Simulation summary

[r2SCAN on r2SCAN+rVV10 geometries] free-standing (010) slab of nonpolar orthorhombic (Pbcn) HfO2 with 6 cation layers, indexed on a 4.9 × 5.7 × 5.2 Å cell, with 2 H2O taken up on each face per 25 Å² cell (remark: the same calculation in r2SCAN+rVV10 missed its lab check; it may have no barrier to the lower form; only metastable): surface energy per unit area (mean of both faces, relative to the crystal and free H2O at 0 K) = -0.1 J/m², ΔE per adsorbed H2O with respect to the clean film (negative when adsorption is favored) = -1.326 eV
[r2SCAN+rVV10] isolated (0001)-oriented La2O3 film with 4 cation layers, taken from the hexagonal P-3m1 structure, indexed on a 3.9 × 3.9 × 6.1 Å cell, 2×2 cell, with 3 NH3 taken up on each face per 53 Å² cell (remark: not checked against measurements): surface energy per unit area (mean of both faces, relative to the crystal and free NH3 at 0 K) = 0.4 J/m², excess energy over bulk hexagonal (P-3m1) and gas-phase NH3 at 0 K = 168.7 meV per cation, ΔE per adsorbed NH3 with respect to the clean film (negative when adsorption is favored) = -0.632 eV
[HSE06 on r2SCAN+rVV10 geometries] T-phase (P42/nmc) Hf0.5Zr0.5O2 (001) film with 6 layers of metal ions and vacuum on both sides, indexed on a 3.6 × 3.6 × 5.2 Å cell, Hf and Zr in alternate planes, with 2 × (O replaced by 2 F) on each face per 26 Å² cell (remark: not checked against measurements; it may have no barrier to the lower form; only metastable): surface energy per unit area (mean of both faces, relative to the crystal and free HF and H2O at 0 K) = -0.8 J/m², E − E_ref (ref.: bulk monoclinic P21/c with isolated HF and H2O at 0 K) = -99.1 meV per cation
[LDA on r2SCAN+rVV10 geometries] isolated GeO2(001) slab of 8 cation planes built from the α-PbO2-like Pbcn phase, indexed on a 4.3 × 5.3 × 4.8 Å cell, bare (remark: not checked against measurements): surface energy per unit area (mean of both faces) = 1.6 J/m², energy relative to bulk rutile (P42/mnm) = 371.9 meV per cation